DFT results

Na4Sb2O5 (P-1) by r2SCAN meta-GGA -> cell volume per atom 15.2 A^3/atom
PbNi2SnO6 (R3) by r2SCAN+U -> cell volume per atom 11.5 A^3/atom
CaCdSe2 (R-3m) by r2SCAN+rVV10 -> cell volume per atom 24.2 A^3/atom
Ba8AuTa15O24(PO4)16 (R3) by r2SCAN meta-GGA -> cell volume per atom 13.7 A^3/atom
ThPS (P4/nmm) by r2SCAN+rVV10 -> cell volume per atom 21.4 A^3/atom
Sr5Nb2O10 (P21) by r2SCAN+rVV10 -> cell volume per atom 15.2 A^3/atom
BiSc4Te3 (I4/mmm) by r2SCAN+rVV10 -> cell volume per atom 25.6 A^3/atom
RuIrTe4 (P21/c) by r2SCAN+rVV10 -> cell volume per atom 22.2 A^3/atom
CaLuTl2 (P4/mmm) by r2SCAN meta-GGA -> cell volume per atom 26.9 A^3/atom
VW6MnZn8Al16 (Pm) by r2SCAN+rVV10 -> cell volume per atom 14.4 A^3/atom
NaInSn3Se2S6 (P-3m1) by r2SCAN+rVV10 -> cell volume per atom 24.5 A^3/atom
NaFe6Co8Sb2 (P4/mmm) by r2SCAN meta-GGA -> cell volume per atom 14.2 A^3/atom
Ir6Pt2B8Br3 (P-1) by r2SCAN meta-GGA -> cell volume per atom 18.9 A^3/atom
MgOsB2 (Pnma) by r2SCAN meta-GGA -> cell volume per atom 11.0 A^3/atom
Cs3Ga3C16 (P6/mmm) by r2SCAN+rVV10 -> cell volume per atom 17.4 A^3/atom
Co15IrPt56 (C2/m) by r2SCAN meta-GGA -> cell volume per atom 14.6 A^3/atom